DFT results

optB88-vdW//r²SCAN+rVV10 gives the reaction [C3H6Cl2Si]H* + RuO4 → [C3H6Cl2Si]ORuO2(OH)* at a full inhibitor layer of trichloro(propyl)silane (bound by Si(nPr)Cl3 → SiC3H7Cl2* + Cl*; 2.0 per nm²) on bare copper(111) (1.48 nm² supercell) (remark: not checked against measurements) a reaction energy (from the separated reactants to the adsorbed products) of -0.65 eV. PBEsol gives the type A step edge (close-packed, square-microfaceted) on the nitrogen-terminated (111) face of TiN (space group Fm-3m) (single-height unreconstructed steps separated by 6.9 Å terraces on (112), edge termination ranked second in stability by PBEsol at the centre of the chemical potential window, lowest coordination number 3 on Ti, 1.3 N atoms missing per period with respect to bulk and terraces, evaluated at the Ti site having 3 neighbours out to 2.53 Å) an outward displacement from the bulk site (normal to the vicinal surface) of -0.23 Å, a mean change in its bond lengths from the bulk of -7.1 % and a centre of its occupied d states (relative to the Fermi level) of -2.96 eV. r²SCAN gives rock salt-type GaN:Sc (8.33% of cations) (stress-free, Ga44Sc4N48 SQS supercell, one configuration) (remark: the same calculation in r2SCAN+rVV10 missed its lab check) an energy relative to the wurtzite phase of 792.0 meV per formula unit. PBE0-D3(BJ)//ωB97X-D3(BJ) gives the gas-phase dissociative electron attachment e⁻ + SiH3(SiMe3) → SiH3 + SiMe3⁻ (remark: not checked against measurements) a thermochemical threshold energy at 0 K of 2.53 eV. harmonic transition-state theory on r²SCAN+rVV10//rev-vdW-DF2 predicts that the conversion of surface-bound RhCl(CO)2 and AlH2 into surface-bound Rh(CO)2 and AlH2Cl on Rh(111) (remark: the same calculation in rev-vdW-DF2 missed its lab check on barriers; a bond is so stretched that an adsorbate may be little more than its pieces; the barrier may be far too high, as the path may not begin at the reactant's lowest pose; only an estimate, as no saddle converged; the slab's lower magnetic state isn't used; further bonds break past the saddle) has a log10 of the forward rate constant in s⁻¹ (200 °C, per site at unit coverages) of 6.2, a log10 of the forward rate constant in s⁻¹ (300 °C, per site at unit coverages) of 7.3, a log10 of the forward rate constant in s⁻¹ (400 °C, per site at unit coverages) of 8.1 and a log10 of the backward rate constant in s⁻¹ (300 °C, per site at unit coverages) of -1.0. RPBE-D3//r²SCAN+rVV10 predicts that HNMe2 adsorbed on Si(100)-(2×1), with one F on each dimer atom (molecularly adsorbed at 0.85 per nm²) (remark: not checked against measurements) has an adsorption energy (negative if bound) of -0.52 eV. rev-vdW-DF2 predicts that the elementary step Al(CH3)3Cl* + ScCl2* → Al(CH3)2Cl* + Sc(CH3)Cl2* on Al/Sc-terminated Al3Sc(111) (remark: the saddle is only one stage's, and another may be higher; DFT didn't follow the whole path) has a Al-C distance in the transition state (breaking bond) of 3.00 Å, a C-Sc distance in the transition state (forming bond) of 2.29 Å, a magnitude of the transition state's imaginary frequency (rigid slab) of 70 cm-1, a net Bader charge on the adsorbate in the transition state of -0.60 e and a zero-point correction to the forward barrier of -0.02 eV. r²SCAN gives the [001] symmetric tilt GB Σ13(510) of fcc-Ir a radius of the largest interstitial hole, to the nearest nucleus of 2.37 Å. r²SCAN+rVV10 predicts that a free-standing (111) film of 5 cation layers cut from non-polar orthorhombic (Pbcn) ZrO2 (indexed on a 5.0 × 5.6 × 5.2 Å cell, with 4 H2O taken up on each face per 48 Å² cell) (remark: not checked against measurements; the Pbcn crystal isn't quite a minimum) has a change from the bulk in the spacing between cation layers 1 and 2 (counted from the surface, mean of both faces) of 0.7 % and a change from the bulk in the spacing between cation layers 2 and 3 (counted from the surface, mean of both faces) of 0.7 %. r²SCAN+rVV10 predicts that single Ta atom on S-deficient freestanding monolayer GaS, one S atom removed from the top surface (in its adsorbed configuration, reached from the upper face) (remark: this method missed its lab check) has a height above the sheet's mid-plane of 2.74 Å. PBEsol on HSE06 geometries gives a missing O atom in bixbyite In2O3 (space group Ia-3) (charge +1, spin 1/2, about C1 symmetry, nucleus: In with 5 O at 2.07 to 2.20 Å, 3.56 Å from the atom with the most spin) (remark: probably depends on the cell's size; the isotropic part lacks core polarization) an isotropic ¹¹⁵In hyperfine coupling a of 394 MHz and an axial ¹¹⁵In hyperfine coupling b (A∥ = a + 2b) of 3.72 MHz. RPBE on r²SCAN geometries predicts that Ni-site Mn in NiAl (space group Pm-3m) (rich conditions defined by equilibrium with the elemental solids or by vacancy formation energies falling to zero, other intermetallic or compound phases disregarded) (remark: not checked against measurements) has a solution energy (Ni-rich, Mn from bulk Mn) of 1.16 eV and a solution energy (Al-rich, Mn from bulk Mn) of 0.12 eV. r²SCAN+rVV10 predicts that the reaction O-H* + HfCp(NMe2)3 → O-Hf(C5H5)(NMe2)2* + HNMe2 (HfCp(NMe2)3 = (cyclopentadienyl)tris(dimethylamido)hafnium) at a full inhibitor layer of hexafluoroacetylacetone (enol) (bound by Hhfac + OH* → C5HO2F6* + H2O; 2.5 per nm²), less one molecule per cell, on amorphous HfO2 surface with an OH density of 6.7 nm⁻² (1.19 nm² supercell) (remark: not checked against measurements; one patch of a glass that a learned potential made; the reference layer relaxed to a lower form) has a reaction energy (from the separated reactants to the adsorbed products) of -1.20 eV and a reaction energy (from the separated reactants to the separated products) of -0.32 eV. ωB97M-V//r²SCAN+rVV10 predicts that H2O2 adsorbed on fluorinated wurtzite ZnO(10-10), with 11.9 F per nm² (coverage 0.75 per nm², intact) (remark: not checked against measurements; the surface is metastable, as it has a lower form) has an adsorption energy (negative if bound) of -1.02 eV. CCSD(T)//PBE0-D3(BJ) predicts that the gas-phase reaction SiHCl3 + NH3 → SiHCl2(NH2) + HCl has a reaction enthalpy at 298 K of 20.7 kJ/mol. PBEsol gives Hf0.5Zr0.5O2 (Pbcn, SG 60) with magnesium at 3.12% of cation sites, charge neutrality being kept by oxygen vacancies at 1.56% of oxygen sites (stress-free, Zr16Hf15MgO63 SQS supercell, one configuration) (remark: not checked against measurements) a shortest edge of the pseudocubic cell of 4.962 Å, a middle edge of the pseudocubic cell of 5.190 Å and a longest edge of the pseudocubic cell of 5.655 Å. ωB97M-V/SMD//B3LYP-D4 with 12 explicit outer waters predicts that the dissociation of [Ti(OH)(H2O)5]³⁺ into [TiO(H2O)5]²⁺ and H⁺ in water (remark: this method missed its lab check; the method's mean absolute error on like measurements is 1.6 log units) has a pKa at 25 °C of -2.4 and a standard Gibbs energy of reaction at 25 °C of -13.7 kJ/mol. harmonic transition-state theory on rev-vdW-DF2 gives SiClCH3(ads) → CH3(ads) + SiCl(ads) on IrSi(011) with Si termination, axes b < a < c (remark: this method missed its lab check on barriers) a log10 of the forward rate constant in s⁻¹ (200 °C) of 3.0, a log10 of the forward rate constant in s⁻¹ (300 °C) of 4.8, a log10 of the forward rate constant in s⁻¹ (400 °C) of 6.0 and a log10 of the backward rate constant in s⁻¹ (300 °C, per site at unit coverages) of 5.4. optB88-vdW//rev-vdW-DF2 gives the reaction NbH3Cp2(g) + 2 SiCl4(g) + 23/6 H2(g) → NbSi2(s) + CpH(g) + 5/3 CH3CCH(g) + 8 HCl(g) (remark: this method missed its lab check, putting depositions too far uphill) an electronic reaction energy of 8.05 eV, a reaction free energy with each gas at 1 bar (200 °C) of 4.88 eV, a reaction free energy with each gas at 1 bar (300 °C) of 4.20 eV and a reaction free energy with each gas at 1 bar (400 °C) of 3.54 eV. HSE06 ΔSCF on r²SCAN geometries gives an In atom (with a share of the trapped electrons; neighbours O at 2.11, 2.15 and 2.18 Å; nearest metal In at 2.84 Å; 1.31 Å from the defect) at an O vacancy (charge 0; the missing O was bonded to 3 In and 1 Zn; nearest metals In at 1.3 Å, In at 2.1 Å, Zn at 2.2 Å, In at 2.9 Å and Ga at 3.0 Å) in InGaZnO4 in the amorphous state (remark: not checked against measurements; a learned potential made the glass) a core-level In 3d binding-energy shift (relative to its element's mean in the defect-free film) of 0.00 eV. ωB97M-V//ωB97X-D3(BJ) predicts that gaseous AlMe2Ph (name: dimethyl(phenyl)aluminium) (remark: not checked against measurements) has a vertical ionization energy of 9.02 eV, an adiabatic ionization energy of 8.60 eV, an adiabatic electron affinity of 0.02 eV and an anion vertical detachment energy of 0.75 eV. ωB97M-V/SMD//B3LYP-D4 gives the third intermediate in the aqueous cleavage of the Si-N bond of Si(SiH3)(NH2)2-NHSiH3 (a cluster model of silicon-rich nitride) by acid hydrolysis with H3O⁺ (3 further explicit waters, etchant at 1 mol/L, associative path; at this point: adduct) a Si-N Wiberg bond order (bond to the leaving group) of 0.40, an intrinsic atomic orbital charge on the central Si of 1.38 e, an intrinsic atomic orbital charge on the leaving N of -0.93 e and a Si-O Wiberg bond order (new bond) of 0.74. HSE06 gives Si-site Li in Si2ON2 (space group Cmc2_1) a zero phonon line (electron capture at charge -2) of 3.71 eV, a relaxation energy (electron capture at charge -2) of 1.12 eV, a mean phonon energy (electron capture at charge -2) of 101 meV, a lower bound on the Huang Rhys factor (electron capture at charge -2) of 11.1, a classical barrier to nonradiative capture (electron capture at charge -2) of 1.49 eV and an emission peak if radiative (electron capture at charge -2) of 2.59 eV. r²SCAN+rVV10 predicts that the reaction Si-O + HF → Si-F + H-O of one molecule with one Si-O bond in organosilicate glass (SiCOH) with one methyl group to three Si (modelled as Si30C10O55H30) (at one 1.62 Å bond picked as typical, with the attacked Si bonded to 4 O, and the leaving O to 2 Si at an angle of 132° to the bond) (remark: the glass is a bond-switching model; the highest of 2 saddles) has a zero-point correction to the transition-state energy (relative to the free gas and the empty glass) of 0.02 eV. r²SCAN+rVV10 predicts that an adatom of Co on free-standing monolayer 2H-WS2 (remark: not checked against measurements) has a binding energy of the free neutral atom to the sheet (positive if bound) of 2.15 eV. r²SCAN+rVV10 gives the reaction Sn* + Htfac(g) → Sn(tfac)* + H* (on O) (tfac = trifluoroacetylacetonate) at a top Sn atom (originally bonded to 5 O) on pristine rutile SnO2(110) (1.29 nm² surface cell) (remark: not checked against measurements; sensitive to the slab's thickness) a reaction energy of the ligand's uptake of -3.19 eV. transition-state theory on r²SCAN+rVV10 predicts that MoCl5 adsorbed on a full inhibitor layer of benzotriazole (bound by benzotriazole + OH* → C6H4N3* + H2O; 3.6 per nm²) on amorphous Al2O3 surface with an OH density of 7.2 nm⁻² (1.11 nm² supercell) (remark: not checked against measurements; one patch of a glass that a learned potential made; the slab has a lower form; with estimated vibrations) has a Arrhenius activation energy of molecular desorption (400 °C) of 0.57 eV, a log10 of the prefactor of molecular desorption in s⁻¹ (400 °C) of 16.5, a log10 of the rate constant of molecular desorption in s⁻¹ (250 °C) of 11.0, a log10 of the rate constant of molecular desorption in s⁻¹ (400 °C) of 12.3 and a log10 of the rate constant of molecular desorption in s⁻¹ (550 °C) of 13.0. HSE06-D3(BJ)//r²SCAN+rVV10 predicts that the etch step *TiF2 + HF(g) → *TiF2-F + H (on 1 O) (HF splitting its H-F bond; once the site has reacted with 2 HF) on bare tetragonal SrTiO3(001), TiO2-ended (1.21 nm² cell) (remark: not checked against measurements; other bonds change too; the product isn't quite the equation's; the reference surface relaxed to a lower form) has a reaction energy (from the separated reactants to the product) of -1.84 eV. rev-vdW-DF2 gives the CH2CCHCCH* → CHCCHCCH* + H* step on the Si-terminated PtSi(011) slab (axes b < a < c) (remark: not checked against measurements) a reaction energy (each species adsorbed separately) of 0.09 eV. r²SCAN+rVV10 predicts that the band of the wag of NH2 bonded to Al (mixed with the torsion of NH2 bonded to Al; 5 modes per cell) at the reacting site before the step N-H* + HfCl4 → N-HfCl3* + HCl on AlN(10-10), with one NH2 on each top Al and one H on each top N (0.9 nm² cell) (remark: less sure, as it couples to atoms that were held) has a share of the named motion in the band of 58 %. scalar-relativistic ωB97M-V gives a single gas-phase pair of neutral Tc and La atoms (lowest-lying state found, measured from the free-atom dissociation limit) (remark: not checked against measurements) an interaction energy (1.4 Å apart) of 32.81 eV, an interaction energy (1.5 Å apart) of 17.66 eV, an interaction energy (1.6 Å apart) of 8.233 eV, an interaction energy (1.8 Å apart) of -0.738 eV and an interaction energy (2 Å apart) of -3.149 eV. PBEsol + defect scattering theory gives a N interstitial defect in Zr4Al3 (space group P6/mmm) (remark: not checked against measurements) a residual resistivity in the dilute limit (averaged over directions) of 29.6 μΩ cm per at.%.